amorphous SiO2 with 4.1 OH/nm², reaction O-H* + MoO2Cl2 → O-MoO2Cl* + HCl at a full inhibitor layer of (dimethylamino)dimethyl(3,3,3-trifluoropropyl)silane (bound by SiMe2(C2H4CF3)(NMe2) + H* → SiC5H10F3* + C2H7N; 2.1 per nm²), less one molecule per cell,, 1.45 nm² slab cell, gas phase at 10 Pa / transition-state theory on rev-vdW-DF2//r²SCAN+rVV10 (remark: not checked against measurements; one patch of a glass that a learned potential made; the slab has a lower form; with estimated vibrations) / log10(r_net / s⁻¹) per site at 250 °C, competing reactions neglected -3.6 / log10(r_net / s⁻¹) per site at 400 °C, competing reactions neglected -3.2 / log10(r_net / s⁻¹) per site at 550 °C, competing reactions neglected -2.9
amorphous HfO2 with 6.7 OH/nm², reaction HfCl4 → HfCl3* + Cl* at a full inhibitor layer of butyl(dimethylamino)dimethylsilane (bound by SiMe2(nBu)(NMe2) + H* → SiC6H15* + C2H7N; 2.5 per nm²), less one molecule per cell,, 1.19 nm² slab cell, gas phase at 10 Pa / transition-state theory on ωB97M-V//r²SCAN+rVV10 (remark: not checked against measurements; an unconfirmed saddle; one patch of a glass that a learned potential made; the product can fall back, so it assumes a further step that takes 1 s; with estimated vibrations) / log10(r_net / s⁻¹) per site at 150 °C, competing reactions neglected -6.2 / log10(r_net / s⁻¹) per site at 250 °C, competing reactions neglected -4.1 / log10(r_net / s⁻¹) per site at 350 °C, competing reactions neglected -3.4